Calculated properties

We ran HSE06 hybrid DFT on Sr at the Al position (Sr_Al) in AlN (charge +1, spin 1, about Cs symmetry, nucleus: N with 4 Al at 1.85 to 1.90 Å, 2.78 Å from the atom with the most spin, mean of 2 alike) (remark: the sign means little, as η is near 1) and found that its ¹⁴N quadrupole coupling constant e²qQ/h is 0.11 MHz and its asymmetry of the EFG tensor is 0.99.

When a 6-atom Ru nucleus on low-cristobalite SiO2(101) covered with 4.9 NH2 per nm² (unreacted on the surface) is calculated with r²SCAN+rVV10 (remark: this method missed its lab check; an atom lies within the surface; may include a change of the surface itself; the two forms lie at unlike depths, so it's no preference of shape; the flat form may be barely stable, or a saddle; the surface is metastable, as it has a lower form; the flat form isn't level), the flat-lying to heaped or upright conversion energy is -5.09 eV.